DFT results

With DFT-r2SCAN, we obtain for an O atom (bonded to 1 In, 1 Ga and 1 Zn at 1.82 to 2.09 Å) in low-density non-crystalline InGaZnO4 (mass density 5.53 g/cm³) (quenched, defect-free, sample ID 5) (remark: such values missed their lab check; a learned potential made the glass) a ¹⁷O quadrupolar coupling constant C_Q of 4.17 MHz and an electric field gradient asymmetry parameter of 0.80.
With DFT-r2SCAN, we obtain for an O atom (bonded to 2 Ga and 1 Zn; 3.08 Å from the defect) at an O vacancy (charge +2; the missing O was bonded to 2 Ga and 1 Zn; nearest metals Zn at 2.7 Å, Ga at 2.7 Å, Ga at 3.1 Å, Zn at 3.7 Å and Ga at 3.8 Å) in non-crystalline Ga-Zn oxide of metal composition Ga:Zn = 1:1 (remark: such values missed their lab check; a learned potential made the glass) a ¹⁷O quadrupolar coupling constant C_Q of 4.45 MHz and an electric field gradient asymmetry parameter of 0.55.
With HSE06 on r²SCAN geometries, we obtain for an O atom (bonded to 1 In and 3 Zn; 3.38 Å from the defect) at an O vacancy (charge 0; the missing O was bonded to 4 Zn; nearest metals Zn at 1.5 Å, Zn at 1.8 Å, Zn at 2.0 Å, Zn at 2.4 Å and Zn at 3.2 Å) in non-crystalline In-Zn oxide of metal composition In:Zn = 1:5 (remark: such values missed their lab check; a learned potential made the glass) a ¹⁷O quadrupolar coupling constant C_Q of -2.29 MHz.
With HSE06 on r²SCAN geometries, we obtain for an O atom (of a hydroxyl; neighbours Ga at 1.89 Å (which has 4 O), Zn at 2.15 Å (5 O); H at 0.967 Å; 0.97 Å from the defect) at interstitial H (charge +1; as a hydroxyl; nearest metals Ga at 2.3 Å, Zn at 2.6 Å, Ga at 2.9 Å, In at 3.1 Å and Ga at 3.2 Å) in a-In–Ga–Zn–O with cation ratio In:Ga:Zn = 2:2:1 (remark: such values missed their lab check; a learned potential made the glass; includes a lasting rearrangement of the glass) a ¹⁷O quadrupolar coupling constant C_Q of 7.39 MHz and an electric field gradient asymmetry parameter of 0.78.